We ran r2SCAN+rVV10 on C14H11N3O2 (P-1) and found that its mean Bader basin volume (C) is 10.4 Å³, its mean Bader basin volume (H) is 6.6 Å³, its mean Bader basin volume (O) is 16.0 Å³ and its mean Bader basin volume (N) is 11.3 Å³.
We ran r²SCAN on Pa3Be2Si4 (C2/m) and found that its mean Bader basin volume (Pa) is 21.6 Å³, its mean Bader basin volume (Be) is 4.5 Å³ and its mean Bader basin volume (Si) is 21.1 Å³.